Calculated properties

monoclinic Sr₂CoIn₂O₆ in C2/m, #12
functional: r²SCAN
mean In-site bond distance (CN = 3): 2.009 angstrom